Calculated properties

crystal	space group	case	method	remark	E_surf [J m-2]
nickel boride Ni2B	I4/mcm	(100) surface, 4.9 Å film	WC	doubtful: it includes the strain energy of another functional's geometry	2.95
Zn3SSe2	P3m1	(11-20) surface, 6.0 Å film	PET-MAD-S 1.6 (machine-learned potential)	-	0.49